First-principles data

1. gaseous InMe(NMe2)2, name: bis(dimethylamido)(methyl)indium: binary-encounter-Bethe (BEB) theory on G0W0 levels//ωB97X-D3(BJ) (remark: this method missed its lab check) total electron-impact ionization cross section at the peak 25.7 Å²
2. Si(OEt)4 adsorbed on bare wurtzite ZnO(10-10), intact molecule, surface coverage 0.54 nm^-2: r2SCAN+rVV10 substrate deformation energy E_def,sub 0.92 eV, E_def(adsorbate) 3.89 eV, E_int between the deformed adsorbate and surface -7.72 eV, dispersion component of the adsorption energy from the nonlocal correlation functional -0.89 eV
3. SiF3N(CH3)2/CoSi2(110) with mixed Co/Si termination: optB88-vdW//rev-vdW-DF2 (remark: the same calculation in rev-vdW-DF2 missed its lab check on binding energies) adsorption free energy in the harmonic approximation at 200 °C and 10 Pa 0.70 eV, adsorption free energy in the harmonic approximation at 300 °C and 10 Pa 0.97 eV, adsorption free energy in the harmonic approximation at 400 °C and 10 Pa 1.24 eV
4. 2×1-reconstructed Si(100) surface with each dimer atom capped by a single hydrogen atom, reaction Si-H* + AlCl3 → Si-Cl* + AlHCl2 (ligand's swap with surface hydrogen), in-plane supercell area of 1.18 nm²: transition-state theory on HSE06-D3(BJ)//r2SCAN+rVV10 with a ωB97M-V cluster correction (remark: not checked against measurements; the products lie above the transition state) lg(r/s⁻¹) per vacant site for reaction from the gas phase at 100 °C and 1 Torr -0.5, lg(r/s⁻¹) per vacant site for reaction from the gas phase at 200 °C and 1 Torr -0.1, lg(r/s⁻¹) per vacant site for reaction from the gas phase at 300 °C and 1 Torr 0.2, lg(r/s⁻¹) per vacant site for reaction from the gas phase at 400 °C and 1 Torr 0.4, base-10 logarithm of the forward reaction rate constant (s⁻¹) from the adsorbed complex at 100 °C 0.3, base-10 logarithm of the forward reaction rate constant (s⁻¹) from the adsorbed complex at 200 °C 2.8